Calculated properties

Formula	System	Method	Remark	Result
H–He pair (neutral atoms, isolated)	ΔE = E_pair − ΣE_atom, lowest electronic state identified	scalar-relativistic LDA	not checked against measurements	interatomic potential at 0.6 Å 5.813 eV; interatomic potential at 0.7 Å 4.099 eV; interatomic potential at 0.8 Å 2.979 eV; interatomic potential at 0.9 Å 2.192 eV; interatomic potential at 1 Å 1.616 eV; interatomic potential at 1.1 Å 1.188 eV
Ar–In pair (neutral atoms, isolated)	ΔE = E_pair − ΣE_atom, lowest electronic state identified	scalar-relativistic LDA	not checked against measurements	interatomic potential at 1.2 Å 64.37 eV; interatomic potential at 1.3 Å 44.33 eV; interatomic potential at 1.4 Å 30.49 eV; interatomic potential at 1.5 Å 20.94 eV; interatomic potential at 1.6 Å 14.37 eV; interatomic potential at 1.8 Å 6.769 eV
an isolated pair of neutral P and Tc atoms	lowest electronic state found, relative to the separate atoms	scalar-relativistic Hartree-Fock	not checked against measurements	interatomic potential at 0.2 Å 11604.7 eV; interatomic potential at 0.25 Å 7106.5 eV; interatomic potential at 0.3 Å 4665.2 eV; interatomic potential at 0.35 Å 3250.2 eV; interatomic potential at 0.4 Å 2323.1 eV; interatomic potential at 0.45 Å 1657.9 eV
an isolated pair of neutral Zr and Lu atoms	lowest electronic state found, relative to the separate atoms	scalar-relativistic ωB97M-V	not checked against measurements	interatomic potential at 1.4 Å 35.63 eV; interatomic potential at 1.5 Å 22.72 eV; interatomic potential at 1.6 Å 14.22 eV; interatomic potential at 1.8 Å 4.965 eV; interatomic potential at 2 Å 1.335 eV; interatomic potential at 2.2 Å -0.345 eV
Ti–I pair (neutral atoms, isolated)	ΔE = E_pair − ΣE_atom, lowest electronic state identified	scalar-relativistic ωB97M-V	not checked against measurements	interatomic potential at 1.2 Å 81.37 eV; interatomic potential at 1.3 Å 55.55 eV; interatomic potential at 1.4 Å 37.70 eV; interatomic potential at 1.5 Å 25.26 eV; interatomic potential at 1.6 Å 16.22 eV; interatomic potential at 1.8 Å 5.606 eV
an isolated pair of neutral Li and Ir atoms	lowest electronic state found, relative to the separate atoms	scalar-relativistic MP2	not checked against measurements; lacks spin-orbit coupling, which matters here	interatomic potential at 1.3 Å 5.661 eV; interatomic potential at 1.4 Å 3.314 eV; interatomic potential at 1.5 Å 1.615 eV; interatomic potential at 1.6 Å 0.372 eV; interatomic potential at 1.8 Å -1.299 eV; interatomic potential at 2 Å -2.130 eV
an isolated pair of neutral H and Rh atoms	lowest electronic state found, relative to the separate atoms	scalar-relativistic PBE0	not checked against measurements	interatomic potential at 0.05 Å 8504.5 eV; interatomic potential at 0.07 Å 5316.1 eV; interatomic potential at 0.1 Å 3100.6 eV; interatomic potential at 0.125 Å 2144.3 eV; interatomic potential at 0.15 Å 1554.8 eV; interatomic potential at 0.2 Å 910.7 eV
an isolated pair of neutral H and Kr atoms	lowest electronic state found, relative to the separate atoms	scalar-relativistic r2SCAN	not checked against measurements	interatomic potential at 0.05 Å 6967.3 eV; interatomic potential at 0.07 Å 4367.3 eV; interatomic potential at 0.1 Å 2565.4 eV; interatomic potential at 0.125 Å 1790.6 eV; interatomic potential at 0.15 Å 1304.2 eV; interatomic potential at 0.2 Å 749.8 eV
Na–Pb pair (neutral atoms, isolated)	ΔE = E_pair − ΣE_atom, lowest electronic state identified	scalar-relativistic ωB97M-V	not checked against measurements; lacks spin-orbit coupling, which matters here	interatomic potential at 1.5 Å 15.66 eV; interatomic potential at 1.6 Å 10.79 eV; interatomic potential at 1.8 Å 5.024 eV; interatomic potential at 2 Å 2.033 eV; interatomic potential at 2.2 Å 0.432 eV; interatomic potential at 2.4 Å -0.405 eV
isolated system of two neutral xenon atoms	ΔE = E_pair − ΣE_atom, lowest electronic state identified	scalar-relativistic ωB97M-V	the same calculation in r2SCAN missed its lab check on noble gases' repulsion below 80 eV	interatomic potential at 1.4 Å 93.83 eV; interatomic potential at 1.5 Å 69.73 eV; interatomic potential at 1.6 Å 52.23 eV; interatomic potential at 1.8 Å 30.60 eV; interatomic potential at 2 Å 17.82 eV; interatomic potential at 2.2 Å 10.31 eV
Cl–Zr pair (neutral atoms, isolated)	ΔE = E_pair − ΣE_atom, lowest electronic state identified	scalar-relativistic LDA	not checked against measurements	interatomic potential at 0.25 Å 7453.7 eV; interatomic potential at 0.3 Å 4880.4 eV; interatomic potential at 0.35 Å 3391.1 eV; interatomic potential at 0.4 Å 2427.3 eV; interatomic potential at 0.45 Å 1727.5 eV; interatomic potential at 0.5 Å 1257.1 eV
Ni–In pair (neutral atoms, isolated)	ΔE = E_pair − ΣE_atom, lowest electronic state identified	scalar-relativistic r2SCAN	not checked against measurements	interatomic potential at 2.2 Å -1.761 eV
Ge–Rb pair (neutral atoms, isolated)	ΔE = E_pair − ΣE_atom, lowest electronic state identified	scalar-relativistic PBE0	not checked against measurements	interatomic potential at 0.3 Å 7674.9 eV; interatomic potential at 0.35 Å 5148.6 eV; interatomic potential at 0.4 Å 3600.8 eV; interatomic potential at 0.45 Å 2565.9 eV; interatomic potential at 0.5 Å 1881.1 eV; interatomic potential at 0.6 Å 1070.1 eV
B–Si pair (neutral atoms, isolated)	ΔE = E_pair − ΣE_atom, lowest electronic state identified	scalar-relativistic CCSD(T)	not checked against measurements	interatomic potential at 0.07 Å 9136.1 eV; interatomic potential at 0.1 Å 5437.2 eV; interatomic potential at 0.125 Å 3821.9 eV; interatomic potential at 0.15 Å 2823.7 eV; interatomic potential at 0.2 Å 1717.8 eV; interatomic potential at 0.25 Å 1148.2 eV
H–Mo pair (neutral atoms, isolated)	ΔE = E_pair − ΣE_atom, lowest electronic state identified	scalar-relativistic ωB97M-V	not checked against measurements	interatomic potential at 0.6 Å 63.09 eV; interatomic potential at 0.7 Å 36.63 eV; interatomic potential at 0.8 Å 21.56 eV; interatomic potential at 0.9 Å 12.54 eV; interatomic potential at 1 Å 6.904 eV; interatomic potential at 1.1 Å 3.278 eV
an isolated pair of neutral He and I atoms	lowest electronic state found, relative to the separate atoms	scalar-relativistic PBE0	not checked against measurements	interatomic potential at 0.1 Å 7089.5 eV; interatomic potential at 0.125 Å 4905.0 eV; interatomic potential at 0.15 Å 3589.2 eV; interatomic potential at 0.2 Å 2148.0 eV; interatomic potential at 0.25 Å 1383.4 eV; interatomic potential at 0.3 Å 925.2 eV